optB88-vdW//rev-vdW-DF2 gives *CO$_2$ → *CO + *O over Ru(10$\bar{1}$5) (remark: not checked against measurements) a reaction energy (each species adsorbed separately) of -0.97 eV.

r2SCAN+rVV10//rev-vdW-DF2 gives *CH$_3$C(CH$_2$)(CH$_3$)N → *CH$_3$C(CH$_2$)CH$_3$ + *N over Mo(321) (remark: not checked against measurements) a reaction energy (each species adsorbed separately) of -0.22 eV.

HSE06-D3(BJ)//r2SCAN+rVV10 gives the reaction O-H* + SiH3(NiPr2) → O-SiH3* + HNiPr2 (SiH3(NiPr2) = (diisopropylamino)silane) on amorphous SiO2 with 4.1 OH per nm² (1.45 nm² cell) (remark: not checked against measurements; one patch of a glass that a learned potential made; the reference surface relaxed to a lower form; the slab has a lower form) a reaction energy (from the separated reactants to the adsorbed products) of -1.21 eV, a reaction energy (from the separated reactants to the separated products) of -0.69 eV and a desorption energy of the gaseous product of 0.51 eV.

RPBE//rev-vdW-DF2 predicts that the reaction Rh(CH2CHCHCH2)(Cp)* + O* → Rh(CH2CHCHCH2)* + cyclo[CH(O)CHCHCHCH]* on Rh(111) (remark: this method puts whole depositions too far uphill) has a reaction energy (each species adsorbed separately) of 0.45 eV.

rev-vdW-DF2//r2SCAN+rVV10 gives the etch step *WCl + *Cl → WCl2(g) (the W is an adatom, and takes Cl from the terrace) on W(110) with 0.9 Cl per nm² on its terrace (1.13 nm² cell) (remark: not checked against measurements) a reaction energy (to the adsorbed products, before desorption) of -0.09 eV.